Formula  Symmetry  Theory  Volume [Å³/atom]
WMo2 intermetallic  P-1  GGA-PBEsol  15.5
NbAl8  I4/mmm  LDA+SOC  15.8